- Fe2CoPt3Ni2 in R3m: PET-OMat-S (machine-learned potential) bulk modulus 202 GPa
- titanium bismuth scandium oxide TiBi$_{2}$ScO$_{6}$ in R3, #146, in the unit cell of TiBi$_{2}$FeO$_{6}$: r2SCAN bulk modulus 128 GPa
- CsCl-type VRu, initially P4/mmm: PBEsol bulk modulus 276 GPa
- Cu$_{4}$CdAl intermetallic in C2/m, #12: PET-OMAD-S (machine-learned potential) bulk modulus 122 GPa
- RuCu$_{2}$Al$_{3}$ intermetallic in P$\bar{3}$m1, #164: BEEF-vdW bulk modulus 142 GPa
- sodium manganese sulfide Na$_{2}$MnS$_{2}$ in Ibam, #72, in the unit cell of Na$_{2}$CoS$_{2}$: r2SCAN bulk modulus 47 GPa
- LiTiIrSn intermetallic in F$\bar{4}$3m, #216: optPBE-vdW bulk modulus 140 GPa
- ordered V$_{3}$Sn$_{0.5}$Ge$_{0.5}$ in Pm$\bar{3}$, #200: PBEsol bulk modulus 187 GPa
- SrCaLa$_{2}$Ag$_{2}$Se$_{6}$ in Pm, #6: MACE-MPA-0 (machine-learned potential) bulk modulus 44 GPa
- Hf$_{3}$PtS$_{7}$Se in P3m1, #156: MACE-MPA-0+D3(BJ) (machine-learned potential) bulk modulus 41 GPa
- potassium bismuth oxide K$_{5}$BiO$_{5}$ in C2/m, #12: MACE-MPA-0 (machine-learned potential) bulk modulus 33 GPa
- ordered Ta$_{0.5}$Nb$_{2.5}$Ir in P$\bar{4}$m2, #115: SevenNet-l3i5 (machine-learned potential) bulk modulus 230 GPa